| Compound | Case | Theory | Remark | ¹⁷O quadrupolar coupling constant C_Q [MHz] | Electric field gradient asymmetry parameter |
|---|---|---|---|---|---|
| a-InGaZnO4 obtained at a quenching rate of 270 K ps⁻¹ | O atom (bonded to 2 Ga and 2 Zn; 3.60 Å from the defect) at an O vacancy holding one H (charge -1; as H on metal; the missing O was bonded to 1 In, 1 Ga and 2 Zn; nearest metals Zn at 1.8 Å, In at 2.0 Å, Ga at 2.2 Å, Zn at 2.3 Å and In at 3.4 Å) | DFT-r2SCAN | such values missed their lab check; a learned potential made the glass; it may ionize in a larger cell; metals trap two of the electrons, and in HSE06 such forms are almost never as stable as charge +1; includes a lasting rearrangement of the glass | 4.38 | 0.82 |